Within HSE06, a Li-for-Sc substitution in cubic Sc2O3 (8a site, CN = 6 (O), d_avg = 2.12 Å) is found to have a closest lithium–oxygen distance, charge state +3 of 1.93 Å, a distance of the Li atom from the lattice site, charge +3 of 0.93 Å, a closest lithium–oxygen distance, charge state +2 of 1.93 Å, a distance of the Li atom from the lattice site, charge +2 of 0.81 Å, a closest lithium–oxygen distance, charge state -2 of 2.20 Å and a distance of the Li atom from the lattice site, charge -2 of 0.04 Å.